First-principles data

formula  system  functional  energy gap E_g from HSE06 with a mixing parameter of 40% [eV]
MgAgAs-type LuPtSb  share: 40  HSE06 with 40% exact exchange  0.93